Computed values

| Formula | Symmetry | Theory | Index of refraction | Birefringence Δn | expt. |
|---|---|---|---|---|---|
| La13Sc11O36 | P-1 | r2SCAN, of the electrons alone, at long wavelengths | 2.147 | 0.047 | - |
| RbCuTiTe$_3$ | C222$_1$, No. 20 | r2SCAN, of the electrons alone, at long wavelengths | 2.584 | 0.537 | - |
| ZrO$_2$ | Pnma, No. 62 | r2SCAN, of the electrons alone, at long wavelengths | 2.165 | 0.083 | ZrO2 (phase not stated): refractive index = 2.13, size of the birefringence = 0.07 |
| Mg$_3$SbN | Pm$\bar{3}$m, No. 221 | r2SCAN, of the electrons alone, at long wavelengths | 3.220 | 0.000 | - |
| 2H-barium nickelate | - | r2SCAN, of the electrons alone, at long wavelengths | 2.360 | 0.698 | - |
| CuTaCl$_6$ | R$\bar{3}$, No. 148 | r2SCAN, of the electrons alone, at long wavelengths | 2.531 | 0.118 | - |
| Er$_4$Hf$_3$O$_{12}$ | P$\bar{1}$, No. 2 | r2SCAN, of the electrons alone, at long wavelengths | 2.019 | 0.047 | - |
| NaLiI2 | Pmn21 | r2SCAN, of the electrons alone, at long wavelengths | 1.690 | 0.049 | - |